Computed values

Q: What does r2SCAN give for CaLaGe3 [Fmmm]?
A: The magnetic moment per atom is 0.00 μB per atom.

Q: What does r²SCAN+rVV10 give for RbS$_{2}$Sm [R-3m, No. 166] (remark: 4f moments left out)?
A: The magnetic moment per atom is 0.00 μB per atom.